DFT results

YRhZn2Cd2 (Imm2) / LDA (remark: doubtful: the cell and its end members may not have kept one structure) / mixing energy relative to YRhZn4 and YRhCd4 in the F-43m structure: 39.98 meV/atom